Crystal, Space group, Method, Remark, Magnetic moment [Bohr magnetons per atom]
LiCaSBr, P4/nmm, DFT (r2SCAN), -, 0.0
TaRh2Ir, P4/mmm, DFT (r2SCAN), -, 0.0
ScFe2P, Fm-3m, r2SCAN+rVV10, -, 0.0
TlInCl2, Amm2, r2SCAN+rVV10, -, 0.0
Tb3ONSe2, C2/m, DFT (r2SCAN), 4f moments left out, 0.0
PbHgS2, C2, HSE06+D3, -, 0.0
cubic dilithium sulfide, -, DFT (r2SCAN), -, 0.0
PtBeGe, C2221, DFT (r2SCAN), -, 0.0
RaPd2As, P4/nmm, DFT (r2SCAN), -, 0.0
bismuth orthotantalate, I41/a, DFT (r2SCAN), -, 0.0
MgGaAl, I41/amd, DFT (r2SCAN), -, 0.0
Cs2Mo2O7, C2/c, DFT (r2SCAN), -, 0.0